Simulation summary

Task: estimate the ωB97M-V//ωB97X-D3(BJ) result for loss of F⁺ from gas-phase RuF3(OH)⁺ leaving neutral RuF2(OH) (remark: not checked against measurements).
Answer: reaction energy for dissociation at 0 K 10.20 eV

Q: What does ωB97M-V//ωB97X-D3(BJ) give for the gas-phase dissociation HiPr-amd⁺ → (CH3)2CHNHC(CH3)NC(CH3)2⁺ + H (parent molecule: N,N'-diisopropylacetamidine) (remark: not checked against measurements)?
A: The reaction energy for dissociation at 0 K is 0.83 eV.

Task: estimate the ωB97M-V//ωB97X-D3(BJ) result for the gas-phase dissociation MoMeF3⁺ → MoF3⁺ + CH3 (remark: not checked against measurements).
Answer: reaction energy for dissociation at 0 K 2.99 eV

Q: What does ωB97M-V//ωB97X-D3(BJ) give for the BCl⁻ + F dissociation channel of isolated BFCl⁻ (remark: not checked against measurements)?
A: The reaction energy for dissociation at 0 K is 6.89 eV.

Q: What does ωB97M-V//ωB97X-D3(BJ) give for the breakup of the free negative ion SeOF3⁻ into SeOF2 and F⁻ fragments (remark: not checked against measurements)?
A: The reaction energy for dissociation at 0 K is 2.64 eV.

Q: What does ωB97M-V//ωB97X-D3(BJ) give for the gas-phase dissociation GaMe2(CH2tBu)⁻ → GaMe2⁻ + CH2tBu (remark: not checked against measurements; the ion is at best metastable)?
A: The reaction energy for dissociation at 0 K is 2.04 eV.

Task: estimate the ωB97M-V//ωB97X-D3(BJ) result for the gas-phase dissociation HfCl3(Me-amd)⁻ → HfCl2(Me-amd) + Cl⁻ (Me-amd: N,N'-dimethylacetamidinato) (remark: not checked against measurements).
Answer: reaction energy for dissociation at 0 K 2.15 eV

Q: What does ωB97M-V//ωB97X-D3(BJ) give for the gas-phase dissociation Zr(NEt2)⁻ → Zr⁻ + NEt2 (remark: not checked against measurements; an atom's spin-orbit lowering may be too small)?
A: The reaction energy for dissociation at 0 K is 3.52 eV.

Q: What does ωB97M-V//ωB97X-D3(BJ) give for the gas-phase dissociation PMe2(NHtBu)⁺ → PMe2 + NHtBu⁺ (rearranged) (remark: not checked against measurements)?
A: The reaction energy for dissociation at 0 K is 0.98 eV.

Task: estimate the ωB97M-V//ωB97X-D3(BJ) result for the gas-phase dissociation Rh(Me-amd)(cod)⁺ → Rh(cod) + Me-amd⁺ (rearranged) (Me-amd: N,N'-dimethylacetamidinato, cod: 1,5-cyclooctadiene) (remark: not checked against measurements).
Answer: reaction energy for dissociation at 0 K 5.58 eV

Task: estimate the ωB97M-V//ωB97X-D3(BJ) result for the gas-phase fragmentation [InF3(CO)]⁺ (rearranged structure) → F⁺ + InF2(CO) (remark: not checked against measurements).
Answer: reaction energy for dissociation at 0 K 10.33 eV

Q: What does ωB97M-V//ωB97X-D3(BJ) give for loss of I⁺ from gas-phase CFI2⁺ leaving neutral CFI (remark: not checked against measurements)?
A: The reaction energy for dissociation at 0 K is 4.00 eV.